DFT results

Nb14WPt (Cmmm), V substituting for Nb (site 3 of 6), 1 in 28
functional: r²SCAN+SOC
remark: doubtful: it includes the strain energy of another functional's geometry
energy of substitution: 0.3 eV